Compound, Symmetry, Method, Remark, Result
Ba2GeO4, P21/m, DFT-HSE06, -, computed least direct gap 5.59 eV; computed band gap with spin-orbit coupling 5.59 eV
Hg2Pt3O8, "R-3m, rhombohedral", r2SCAN shifted to the HSE06 gap, -, refractive index at 589 nm (across c) 2.71; refractive index at 589 nm (along c) 2.68
Mg2MnPd8, C2/m, DFT-r2SCAN, -, plasma frequency 3.23 eV; rms Fermi velocity 3.57 ×10⁵ m/s; resistivity times mean free path 20.8 ×10⁻¹⁶ Ω m²; lowest plasma frequency 2.97 eV; highest plasma frequency 3.56 eV; resistivity times mean free path along best axis 17.5 ×10⁻¹⁶ Ω m²
K3Mg2PuCl9, "P-3m1, trigonal", r2SCAN+U, -, "electrons per atom (filled shells, K 3p) 5.9; band centre from the valence band top (filled shells, K 3p) -16.51 eV; electrons per atom (filled shells, Pu 6d) 1.0; band centre from the valence band top (filled shells, Pu 6d) -6.24 eV; electrons per atom (filled shells, Pu 5f) 6.0; band centre from the valence band top (filled shells, Pu 5f) -0.39 eV"
Y2FeAuC, "P4/mmm, tetragonal", DFT-r2SCAN, -, "electrons per atom (filled shells, C 2p) 3.5; band centre from the Fermi level (filled shells, C 2p) -3.01 eV"
TiNb5Ru10B4, "P4/m, tetragonal", DFT-r2SCAN, "metallic, and in good metals electrons carry most of the heat", bulk over shear modulus 1.80; longitudinal sound speed 7.06 km/s; transverse sound speed 3.99 km/s; mean sound speed 4.44 km/s; Debye temperature 560 K; minimum lattice thermal conductivity 1.5 W/(m K)
Rb3AsO3, "P213, cubic", DFT-r2SCAN, -, quadrupole coupling size (O) 5.87 MHz; highest NQR line (O) 1.76 MHz
La2PtCu4Ga3, P-4m2, DFT-r2SCAN, -, states at Fermi level with spin-orbit coupling 0.55 per eV per atom
Ti3Rh, "Cmcm, orthorhombic", DFT-r2SCAN, -, elastic constant (C44) 65.7 GPa; elastic constant (C55) 70.5 GPa; elastic constant (C66) 53.9 GPa
La2Ni4GaP3, "P-4m2, tetragonal", DFT-r2SCAN, -, plasma frequency 3.86 eV; rms Fermi velocity 4.25 ×10⁵ m/s; resistivity times mean free path 14.8 ×10⁻¹⁶ Ω m²; lowest plasma frequency 2.88 eV; highest plasma frequency 4.27 eV; resistivity times mean free path along best axis 12.0 ×10⁻¹⁶ Ω m²
Sc8ZnGa2, "C2/m, monoclinic", DFT-r2SCAN, -, formation energy -0.31 eV per atom
Li2Pb3NpS6, "C2/m, monoclinic", DFT-r2SCAN, -, distance to the next valence band of its spin 0.16 eV